Calculated properties

HSE06 ΔSCF on r2SCAN+rVV10 geometries gives a surface Mg atom (bonded to 5 O, and to O of the adsorbate; 0.1 Å above the adsorbate-free surface's top heavy atom) beside intact adsorbed acetic acid on clean (100) surface of MgO (θ = 0.71 nm⁻²) (remark: at best metastable, as a reacted form is lower) a core-level Mg 2p3/2 binding-energy shift (relative to the substrate's own line) of 0.63 eV. PBEsol ΔSCF on r2SCAN+rVV10 geometries predicts that a Mg atom (in C5H5Mg; bonded to 5 C, and to 3 Rh of the surface) of reacted MgCp2 (split into C5H5Mg (on Rh) and C5H5 (on Rh)) on bare Rh(111) slab (θ = 1.01 nm⁻²) (remark: not checked against measurements; other products may be lower) has a core-level Mg 2p3/2 binding-energy shift (relative to Mg bonded to 10 C in gaseous MgCp2, after adding the adsorbate-free surface's work function) of -1.83 eV. RPBE ΔSCF on r2SCAN+rVV10 geometries gives a Mg atom (in C5H5Mg; bonded to 5 C, and to 3 Co of the surface) of reacted MgCp2 (split into C5H5Mg (on Co) and C5H5 (on Co)) on bare Co(0001) slab (θ = 1.19 nm⁻²) (remark: not checked against measurements; other products may be lower) a core-level Mg 2p3/2 binding-energy shift (relative to Mg bonded to 10 C in gaseous MgCp2, after adding the adsorbate-free surface's work function) of -1.88 eV. PBEsol ΔSCF on r2SCAN+rVV10 geometries gives a Mg atom (bonded to 10 C, and to O of the surface) of intact adsorbed MgCp2 on Si(100)-2×1 surface saturated with H–Si–Si–OH dimers, all oriented the same way within a row (θ = 0.85 nm⁻²) (remark: not checked against measurements) a core-level Mg 2p3/2 binding-energy shift (relative to Mg bonded to 10 C in gaseous MgCp2) of -1.34 eV. HSE06 ΔSCF on r2SCAN+rVV10 geometries predicts that a Mg atom (in HMgO; bonded to O, and to 3 O of the surface) of the adsorbed product of the step O-Mg(C5H5)* + H2O → O-Mg(OH)* + CpH (earlier: MgCp2 binds at O-H and loses Cp as CpH) on α-cristobalite SiO2(101) surface with 4.9 single silanol groups per nm² (θ = 0.61 nm⁻²) (remark: not checked against measurements; the product may have lower forms) has a core-level Mg 2p3/2 binding-energy shift (relative to Mg bonded to 10 C in gaseous MgCp2) of 0.18 eV. r2SCAN ΔSCF on r2SCAN+rVV10 geometries gives a Mg atom (bonded to 10 C) of gaseous bis(ethylcyclopentadienyl)magnesium (Mg(EtCp)2) (single molecule in vacuum) (remark: its lab check passed, but lacked some of these elements) a core-level Mg 2p3/2 binding-energy shift (relative to Mg bonded to 10 C in gaseous MgCp2) of -0.31 eV, an initial-state part of the Mg 2p3/2 shift (relative to Mg bonded to 10 C in gaseous MgCp2) of -0.16 eV and a final-state (screening) part of the Mg 2p3/2 shift (relative to Mg bonded to 10 C in gaseous MgCp2) of -0.15 eV. r2SCAN ΔSCF on r2SCAN+rVV10 geometries gives a Mg atom (bonded to 5 O of the surface) of the adsorbed product of the step O-H* + O-Mg(C5H5)* → (O)2Mg* + CpH (earlier: MgCp2 binds at O-H and loses Cp as CpH) on amorphous InGaZnO4 with 6.9 OH per nm² (coverage 0.86 per nm²) (remark: not checked against measurements; one small patch, and a learned potential made the glass; the surface is metastable, as it has a lower form; the product may have lower forms) a core-level Mg 2p3/2 binding-energy shift (relative to Mg bonded to 10 C in gaseous MgCp2) of -1.49 eV, an initial-state part of the Mg 2p3/2 shift (relative to Mg bonded to 10 C in gaseous MgCp2) of -0.86 eV and a final-state (screening) part of the Mg 2p3/2 shift (relative to Mg bonded to 10 C in gaseous MgCp2) of -0.63 eV.